Simulation summary

Task: estimate the r2SCAN+rVV10 result for an F atom (in CF; bonded to C) of reacted CF2 (split into CF (on Al and O) and F (on Al)) on bare amorphous Al2O3 (coverage 0.90 per nm²) (remark: one small patch, and a learned potential made the glass; other products may be lower).
Answer: length of the F–C bond 1.33 angstrom and height above the topmost non-hydrogen atom of the adsorbate-free surface 2.1 angstrom

Q: What does r2SCAN+rVV10 give for an F atom (bonded to C) of intact adsorbed CF on Ru(0001) slab with an ordered (2×2) overlayer of O adatoms in threefold hcp positions (¼ monolayer) (areal coverage of 0.99 per square nanometer) (remark: at best metastable, as a reacted form is lower)?
A: The length of the F–C bond is 1.32 angstrom and the height above the topmost non-hydrogen atom of the adsorbate-free surface is 1.5 angstrom.